Simulation summary

When Fe_Ga-Nᵢ in wurtzite GaN (charge -1, Cs symmetry, local vibrational mode: the highest of 3, mainly a stretch of N-N) is calculated with r2SCAN, the fraction of the mode's kinetic energy localized on the defect's N atom is 0.49, the fractional contribution to the kinetic energy of the mode from one nitrogen atom located 1.40 Å from the defect nitrogen is 0.49 and the vibration angle of the defect's N atom with respect to the c-axis is 84 °.

We ran transition-state theory on HSE06-D3(BJ)//r2SCAN+rVV10 on the reaction O-H* + MoCl5 → O-MoCl4* + HCl at a full inhibitor layer of CF3COOH (bound by CF3COOH + OH* → C2O2F3* + H2O; 3.4 per nm²), less one molecule per cell, on a-SiO₂ with a surface OH coverage of 4.1 per nm² (1.45 nm² slab cell, gas phase at 10 Pa) (remark: not checked against measurements; one patch of a glass that a learned potential made; the slab has a lower form; with estimated vibrations) and found that its Arrhenius activation energy at 400 °C, relative to the adsorbed state is 1.04 eV, its log10 of the surface reaction rate constant relative to the adsorbed state, k in s⁻¹, T = 400 °C is 4.0, its decadic logarithm of the reverse reaction rate constant, k in s⁻¹, at 400 °C is 8.6 and its log10 of the reaction probability per impingement at T = 400 °C is -7.8.

When the product complex of the gas-phase silylation CoCp2 + SiH4 → Co(SiH3)Cp + CpH (spin doublet) is calculated with ωB97X-D3(BJ), the Co-C bond length (bond that breaks during the reaction) is 1.99 Å, the Mayer bond order for the cobalt–carbon bond that undergoes cleavage in the reaction is 1.27, the H-Si bond length (bond that breaks during the reaction) is 2.64 Å, the Mayer bond order for the hydrogen–silicon bond that undergoes cleavage in the reaction is 0.00, the Co-Si internuclear distance for the bond formed in going from reactants to products is 2.25 Å and the Mayer bond order of the Co–Si bond formed in the reaction is 0.82.

When a Cl atom (in Cl4Mo; bonded to Mo, and to 2 Cu of the surface; one of 2 alike) of the adsorbed product of the step MoCl5 → MoCl4* + Cl* on adsorbate-free Cu(111) (surface coverage 1.14 nm⁻²) is calculated with r2SCAN on r2SCAN+rVV10 geometries (remark: the product may have lower forms), the Cl Bader charge (ground state) is -0.58 e, the q_Bader(Cl) with the core hole (hole charge included) is -0.04 e and the gain in QTAIM electron population of the adsorbate due to the core hole (exaggerates the charge transfer) is 0.62.

When the aqueous cleavage of the Si-O bond of Si(OH)3-OH by H2PO4⁻ (3 further explicit waters, etchant at 1 mol/L, associative path) is calculated with ωB97M-V/SMD//B3LYP-D4 (remark: this method missed its lab check), the electronic energy change on forming the reactant complex from the isolated reactants is -55.4 kJ/mol, the relative electronic energy of TS1 (Si–O formation and H transfer, separated reactants set to zero) is 4.4 kJ/mol, the electronic energy of the adduct intermediate relative to the separated reactants is -20.8 kJ/mol, the electronic energy of TS2 (Si-O bond cleavage) relative to the separated reactants is -14.2 kJ/mol and the relative electronic energy of the product complex (separated reactants set to zero) is -62.4 kJ/mol.

We ran r2SCAN-D4//ωB97X-D3(BJ) on dissociative electron attachment to gas-phase TaCl₃I yielding Cl⁻ and TaCl₂I (remark: not checked against measurements; a ground state's spin is unsure) and found that its thermochemical threshold E_th(0 K) is 0.96 eV.

We ran ωB97X-D3(BJ) on gaseous LaI2 (name: lanthanum diiodide) and found that its ZPE is 0.028 eV.

We ran ωB97M-V//ωB97X-D3(BJ) on the gas-phase DI channel e⁻ + SeO₂(OH)₂ → 2e⁻ + SeO(OH)₂⁺ + O (remark: not checked against measurements; unsure, as CCSD(T) disagrees) and found that its thermochemical threshold E_th(0 K) is 12.87 eV.

When the gas-phase reaction dmbd → CH3C(CH2)CCH2 + CH3 (dmbd: 2,3-dimethylbutadiene) is calculated with optB88-vdW//PBE0-D3(BJ), the reaction enthalpy at 298 K is 359.1 kJ/mol.

We ran HSE06 on the Bi_In defect in bixbyite In₂O₃ (space group Ia3̄, no. 206) (In site with 6 O ligands, mean bond length 2.19 Å, net spin moment 1 μB when the charge is +1 and 0 μB when it is 0) (remark: the host also self-traps holes; such barriers missed their lab check, and real ones can be far lower) and found that its classical barrier for hole capture at charge state 0 (configuration-coordinate diagram) is 0.36 eV and its Marcus barrier for hole capture in charge state 0 is 0.34 eV.

We ran RPBE//rev-vdW-DF2 on the (111) surface of TiSi (space group Pnma) (outer planes as cut: Ti/Si/Ti/Si at depths of 0.0/0.3/0.4/1.0 Å, axes: 6.5 × 3.6 × 5.0 Å) (remark: not checked against measurements) and found that its work function Φ is 3.6 eV.

When the reaction Ru(acac)3* + O* → Ru(acac)2* + CH3C(O)2CHC(CH3)O* on Ru(10-15) (acac: acetylacetonate) is calculated with optB88-vdW//rev-vdW-DF2 (remark: the same calculation in rev-vdW-DF2 missed its lab check; the saddle is only one stage's, and another may be higher; the barrier may be far too high, as the path may not begin at the reactant's lowest pose; DFT didn't follow the whole path), the barrier height from the separately adsorbed reactants is 2.04 eV.

We ran RPBE on rescaled r2SCAN geometries on an isolated 0.72 nm thick (100) slab of NiSi₂ (space group Fm3̄m, no. 225) (5-atomic-layer slab, Si termination on both surfaces, 300 K, current ∥ [001]) (remark: not checked against measurements) and found that its ballistic electrical conductance per unit transverse length is 9.74 G₀/nm, its ballistic conductance per unit cross-sectional area is 1.03 ×10¹⁵ S/m², its ballistic conductance per unit area normalised by its bulk value is 1.82 and its bulk-normalized conductivity (CRTA, same τ as bulk) is 1.99.

When cyclo[CH2CHCHCHCHCH] adsorbed on W(110) is calculated with rev-vdW-DF2, the shortest C-W distance (adsorbate C, surface W) is 2.18 Å, the shortest H-W distance (adsorbate H, surface W) is 2.04 Å, the length of the longest C-C bond within the adsorbed species is 1.52 Å and the C–H bond distance in the adsorbate is 1.17 Å.

When the reaction Mo(CO)6 → Mo(CO)5* + CO* at a full inhibitor layer of 1-octanethiol (bound by OctSH → C8H17S* + ½ H2; 5.9 per nm²), less one molecule per cell, on clean molybdenum (110) surface (1.54 nm² supercell) is calculated with r2SCAN+rVV10 (remark: not checked against measurements; the reference layer relaxed to a lower form; the top may be a constrained point on the way into the layer), the ΔE_TS (vs. separated reactants) is 3.52 eV and the change in transition-state energy due to the inhibitor (inhibited − uninhibited, most favorable site on each) is 8.83 eV.

When an O atom (neighbours Ga at 1.89 Å (which has 4 O), Ga at 1.94 Å (4 O), Zn at 2.05 Å (4 O), Zn at 2.12 Å (4 O); 1.91 Å from the defect) at an O vacancy (charge +1; the missing O was bonded to 1 In, 1 Ga and 1 Zn; nearest metals Ga at 1.6 Å, Zn at 1.8 Å, In at 2.0 Å, Zn at 3.4 Å and In at 3.4 Å) in non-crystalline InGaZnO₄ formed by cooling at 3 kelvin per picosecond is calculated with HSE06 on r2SCAN geometries (remark: not checked against measurements; a learned potential made the glass; this form is never the stable one in HSE06), the oxygen-17 isotropic hyperfine coupling (HFC) is -114 MHz, the smallest-magnitude principal component of the oxygen-17 hyperfine interaction is -102 MHz, the principal value of A(¹⁷O) with the second-largest magnitude is -103 MHz and the oxygen-17 principal hyperfine parameter A of largest magnitude is -137 MHz.

When anatase TiO₂ co-doped with 1 Al and 1 Ta on Ti sites per 16 formula units (lowest-energy ordering found, stress-free Pmm2 structure) is calculated with r2SCAN+rVV10 (remark: not checked against measurements), the effective coordination number of Al is 6, the maximum atomic displacement of Al relative to its ideal position is 0.01 Å, the mean Ta–X distance (X = bonded atom) is 1.968 Å, the minimum Ta bond distance d_min is 1.952 Å, the effective coordination number of Ta is 6 and the maximum atomic displacement of Ta relative to its ideal position is 0.01 Å.

When a neutral Ni atom interacting with a neutral Os atom in vacuum (lowest-energy electronic solution found, head-on encounter, energy as E_CM) is calculated with scalar-relativistic PBE0 (remark: not checked against measurements; lacks spin-orbit coupling, which matters here), the minimum interatomic separation R_min in a collision at 1 eV is 1.735 Å, the minimum interatomic separation R_min in a collision at 3 eV is 1.655 Å, the minimum interatomic separation R_min in a collision at 10 eV is 1.498 Å, the minimum interatomic separation R_min in a collision at 30 eV is 1.298 Å and the minimum interatomic separation R_min in a collision at 100 eV is 1.066 Å.

We ran ωB97M-V/SMD//B3LYP-D4 on the first transition state in the aqueous cleavage of the Si-Si bond of SiH2(OH)-Si(SiH3)(GeH3)2 (a cluster model of SiGe) by HF2⁻ (3 further explicit waters, etchant at 1 mol/L, associative path; at this point: Si-F forms and 2 H transfers) and found that its Si(central)–Si(leaving) Wiberg index is 0.94, its IAO partial charge of the central Si is 0.90 e, its charge of the departing Si atom in the intrinsic atomic orbital basis is -0.12 e and its WBI(Si–F, forming) is 0.14.

When the third transition state in the aqueous cleavage of the Si-N bond of SiCl(OH)2-NHSiH3 (a cluster model of nitride with leftover Cl) by water (3 further explicit waters, in pure water, associative path; at this point: H transfer) is calculated with B3LYP-D4/C-PCM, the Si-N bond distance (bond to the leaving group) is 1.795 Å and the imaginary frequency magnitude is 857 cm⁻¹.

We ran ωB97X-D3(BJ) on gaseous Sn(hmds)⁺ (singlet, cation of: (bis(trimethylsilyl)amido)tin) and found that its Sn partial atomic charge (Hirshfeld) is 0.74 e and its Hirshfeld charge on the bis(trimethylsilyl)amido ligand is 0.26 e.

We ran PBEsol on rescaled r2SCAN geometries on the Ti–C complex, with Ti substituting for Al and C sitting off-center in the Ni vacancy, in NiAl (space group Pm3̄m, no. 221) (structure type: CsCl, supercell: 108 sites, pair distance: 1.96 Å, site-to-site distance: 2.48 Å, shared host neighbors: 3, C coordination: 1 Ni + 3 Al) (remark: not checked against measurements; the lone C has another site of nearly the same energy; may include binding to the vacancy beside C) and found that its pair binding energy (positive when binding is favorable) is 0.852 eV.

We ran rev-vdW-DF2 on the RuAl(110) slab with one P atom substituted at the Al site 4.2 Å below its Al/Ru-terminated surface (remark: this method missed its lab check on pure metals) and found that its E_subst for P replacing Al, with μ(P) = E(PH₃, gas) − (3/2)E(H₂, gas) and μ(Al) = E(solid Al) per atom is -0.45 eV.

We ran ωB97M-V//ωB97X-D3(BJ) on the gas-phase dissociation FeCl(CO)2⁺ → FeCl(CO)⁺ + CO (remark: not checked against measurements) and found that its energy of dissociation at 0 K is 1.07 eV.

When an anatase cell of 8 TiO₂ units with 1 of its titanium atoms replaced by zirconium ((101) film at -2% biaxial strain, space group Cm, the ideal anatase cell's axes, single domain at 0 K and fixed strain) is calculated with LDA (remark: the same calculation in r2SCAN+rVV10 missed its lab check), the ΔD/(ε_0 ΔE) normal to the film between E = ±1 MV/cm is 62.8, the induced polarization along the film normal at E = 1 MV/cm (stiffer bias polarity) is 5.03 μC/cm2 and the electrostatic energy density stored at 1 MV/cm in the dielectrically stiffer direction along the film normal is 2.46 J/cm³.

When a Zn atom (neighbours O at 2.01, 2.02, 2.04, 2.10 and 2.21 Å; nearest metal Zn at 2.89 Å; 2.58 Å from the defect) at interstitial H (charge 0; as H on metal; nearest metals Zn at 1.7 Å, Zn at 2.2 Å, Zn at 2.6 Å, In at 2.6 Å and Zn at 2.6 Å) in amorphous In-Zn oxide (In:Zn = 1:5) is calculated with r2SCAN (remark: a learned potential made the glass; the isotropic part lacks core polarization; this form is never the stable one in HSE06), the a_iso(⁶⁷Zn) is -6.5 MHz, the ⁶⁷Zn hyperfine tensor eigenvalue closest to zero is -6.2 MHz, the principal ⁶⁷Zn hyperfine coupling constant of intermediate magnitude is -6.5 MHz and the largest-magnitude principal value of the ⁶⁷Zn hyperfine tensor is -6.7 MHz.

When the etch step (*Ge)GeF3 + HF(g) + HF(g) → *GeH + GeF4(g) + HF(g) (HF breaking the last Ge-Ge back bond, with a second HF as the proton's relay; once the site has reacted with 2 HF) on Ge(100)-(2×1), with one H on each dimer atom (1.28 nm² cell) is calculated with r2SCAN+rVV10 (remark: may include the relief of strain in an etched pit; other bonds change too), the zero-point vibrational energy (ZPVE) correction to the reaction energy, with reactants and products at infinite separation is -0.04 eV.

We ran r2SCAN on polar o-phase (Pca21) ZrO₂ containing uncompensated O vacancies at a site concentration of 1.56% ((001) film, ε_biaxial = -2%, Zr₃₂O₆₃ per cell, monodomain, long axis ∥ x_1, P (vs. fluorite) along +x_3) (remark: not checked against measurements) and found that its d33,f along the film normal is -2.48 pm/V.

We ran HSE06-D3(BJ)//r2SCAN+rVV10 on the reaction O-H* + WCl5 → O-WCl4* + HCl at a full inhibitor layer of (dimethylamino)trimethylsilane (bound by SiMe3(NMe2) + H* → SiC3H9* + C2H7N; 2.7 per nm²) on amorphous Al2O3 with 7.2 OH per nm² (1.11 nm² cell) (remark: not checked against measurements; from a constrained structure, not a true saddle; one patch of a glass that a learned potential made; the slab has a lower form) and found that its ΔE_TS (vs. separated reactants) is 0.51 eV, its E_a from the adsorbed state is 1.38 eV and its change in transition-state energy due to the inhibitor (inhibited − uninhibited, most favorable site on each) is 2.05 eV.

We ran HISS on an interstitial O₂ in amorphous InGaZnO_x (In:Ga:Zn = 10:1:1) (at a site beside a void where it rests at charge 0 as a triplet O2 molecule, with O bonded to In at 2.61 Å, and O bonded to Zn at 2.40 Å, Fermi level at the conduction band minimum, against O2 gas) (remark: a learned potential made the glass; not checked against measurements, and a related check on crystals missed; without dispersion; one site in one model) and found that its energy of formation for charge state 0 is 1.64 eV, its energy of formation for charge state -1 is 0.59 eV and its energy of formation for charge state -2 is -0.31 eV.

We ran r2SCAN on an O atom (bonded to 2 In and 1 Ga; 3.17 Å from the defect) at interstitial H (charge -1; as H on metal; nearest metals Ga at 1.7 Å, In at 2.3 Å, Ga at 2.5 Å, In at 2.8 Å and In at 3.1 Å) in amorphous In-Ga oxide (In:Ga = 1:5) (remark: such values missed their lab check; a learned potential made the glass; usually not the lowest form at this charge) and found that its nuclear quadrupole coupling constant C_Q of ¹⁷O is 5.84 MHz and its quadrupolar asymmetry parameter η_Q is 0.55.

We ran HSE06 on hydrogen-occupied oxygen vacancy (one H) in amorphous Ga₂O₃ (E_F − E_CBM = 0, vs. ½O₂ and ½H₂) (remark: a learned potential made the glass; not checked against measurements) and found that its standard deviation of the formation energy over sites, charge state +1 is 0.40 eV and its standard deviation of the formation energy over sites, charge state -1 is 0.38 eV.